| formula | space group | case | method | Bader charge of the Nb atom in charge state +3 [e] | Bader charge of the Nb atom in charge state +2 [e] |
|---|---|---|---|---|---|
| cubic SrTiO3 | Pm-3m | Nb on Sr's site | r2SCAN | 2.84 | 2.43 |